Task: estimate the DFT-PBEsol result for Ba3Ca3Se5S [Cm].
Answer: V/N 29 Å^3/atom

Q: What does DFT-PBEsol give for NaSrBa2 [Cmm2, No. 35] (at the lattice parameters of Ba2SrCa)?
A: The density of states within about 0.2 eV of the Fermi energy is 1.106 states/eV per atom, the Drude plasma energy ħω_p averaged over directions is 2.582 eV and the ρ × λ (directional average) is 27.42 10⁻¹⁶ Ω m².

Task: estimate the vdW-DF-cx result for Ge2SiC [P3m1, No. 156].
Answer: density of states within about 0.2 eV of the Fermi energy 0.203 states/eV per atom

Q: What does MACE-MPA-0 (machine-learned potential) give for V3Mo3Sn2 [R32]?
A: The G_Hill is 81.65 GPa, the modulus of elasticity (Hill average) is 211.9 GPa, the stiffness matrix element C11 is 269.9 GPa, the stiffness matrix element C12 is 116.7 GPa, the stiffness matrix element C13 is 131.6 GPa and the stiffness matrix element C33 is 270.7 GPa.

Q: What does DFT-r2SCAN give for AuNiSr4 [P4/mmm, No. 123]?
A: The formation energy per atom is -0.2 eV atom⁻¹.

Task: estimate the DFT-HSE06 result for NiPtAl4 [P2/m, No. 10].
Answer: computed bandgap energy 0.0 eV

Task: estimate the DFT-PBEsol result for VS2 [Pa-3, No. 205].
Answer: V/N 16 Å^3/atom

Q: What does MACE-MPA-0 (machine-learned potential) give for YFe2GeSi [I4mm] (+1.5% biaxial strain in the (001) plane, other dimensions held)?
A: The lowest optical-branch frequency at the BZ center (negative for an imaginary mode) is 104.9 cm⁻¹.